Crystal, Symmetry, Method, ΔEf [eV/atom], experiment
Cu₂ZnSiS₄, Pmn2₁, r2SCAN+rVV10, -0.68, -
ZrCl₄, P2/c, revPBE+D3, -1.92, "formation enthalpy -980.5 kJ/mol (single crystal, 298 K)"